Calculated properties

fluorite-type AuIn2 by SevenNet-0 (machine-learned potential) => E_form -0.2 eV/atom; vs expt.: formation enthalpy -18 kcal/mol (298.15 K)
thortveitite-type As2Mg2O7 by LAK => E_form -2.1 eV/atom
CdHgZn2S4 [Cm] by PBE => E_form -0.6 eV/atom
Li2Na2OTe [R3m] by PBEsol => E_form -1.0 eV/atom